## triclinic Ca$_{2}$Zr$_{3}$O$_{8}$ (calcium zirconium oxide) (P$\bar{1}$)
LAK results
V/N: 13.7 Å^3/atom

## triclinic AuAg$_{3}$SiO$_{4}$ (P$\bar{1}$)
DFT (r2SCAN) results
V/N: 14.7 Å^3/atom